ordered Mg₀.₅Hg₀.₅Te (space group Amm2, No. 38) by HSE -> theoretical bandgap energy 1.23 eV
AuAl₃P₄ (space group P3m1, No. 156) by HSE -> theoretical bandgap energy 0.00 eV
Mg₄RhCu (space group I422, No. 97) by DFT-LDA -> theoretical bandgap energy 0.00 eV
SrNiSeO6 (space group P312), at 4 GPa by HSE -> theoretical bandgap energy 3.16 eV
2H-SiC (space group P63mc), +4.5% shear strain between [1-100] and [11-20] by rev-vdW-DF2 -> theoretical bandgap energy 2.08 eV; vs experiment: unstrained SiC (2H, P63mc): band gap 3.2 eV
ZnHg₇SSe₇ (space group P3m1, No. 156) by r²SCAN -> theoretical bandgap energy 0.00 eV
CsCl-type MnRh, (110) in-plane biaxial strain of +2.4%, no out-of-plane cell relaxation by HSEsol -> theoretical bandgap energy 0.00 eV
La2YLuO6 (space group P21/c) by TASK -> theoretical bandgap energy 5.60 eV